DFT results

With PBEsol0, we obtain for Hg2MgSe2Te (space group Cmc2_1) a calculated band gap E_g of 0.9 eV.